Computed values

HSE06 gives YAgTe2 (Fd-3m) a calculated direct gap E_g^dir of 1.88 eV.
HSE06 gives Na4SnO4 (P-1) a calculated direct gap E_g^dir of 3.77 eV.
HSE06 gives PbPtBr6 (P42/m) a calculated direct gap E_g^dir of 2.33 eV.
r2SCAN predicts that PbBrF (Pnma) has a calculated direct gap E_g^dir of 4.04 eV.
HSEsol predicts that KAgS (P4/nmm) has a calculated direct gap E_g^dir of 1.63 eV, a theoretical density of 4.34 g cm⁻³ and a signed distance to the hull of all other phases (positive above) of 34 meV atom⁻¹.
HSE06 predicts that skutterudite IrSb3 has a calculated direct gap E_g^dir of 0.68 eV.
HSE06 gives CsVF3 (P6_3/mmc) a calculated direct gap E_g^dir of 3.67 eV and a theoretical density of 4.19 g cm⁻³.
HSE06 predicts that K2Pd3Te4 (Fmmm) has a calculated direct gap E_g^dir of 1.03 eV.
r2SCAN+rVV10 predicts that RbAlF4 (Cmcm) has a calculated direct gap E_g^dir of 7.93 eV.
HSE06 gives double perovskite Ba2LuNbO6 a calculated direct gap E_g^dir of 4.59 eV and a theoretical density of 7.22 g cm⁻³.
HSEsol predicts that RbTaS3 (P6_3mc) has a calculated direct gap E_g^dir of 0.82 eV and a theoretical density of 4.65 g cm⁻³.
r2SCAN predicts that GeCl2 (Pnma) has a calculated direct gap E_g^dir of 3.37 eV.